Crystal, Case, Method, Remark, Energy change on moving the solute from a substitutional site in bulk Mo to the segregation site [eV]
Y at the Σ5 (310)[001] symmetric tilt grain boundary in bcc Mo, "substituting for Mo 1.2 Å from the boundary plane, one solute atom per 0.78 nm²", r2SCAN, this method missed its lab check, -0.62